Simulation summary

HSE gives a neutral Zn-site vacancy (V_Zn) in ZnAl (No. 129) (32-atom simulation cell, Zn-rich chemical potentials) (remark: doubtful: it includes the strain energy of another functional's geometry) a formation energy of 0.54 eV.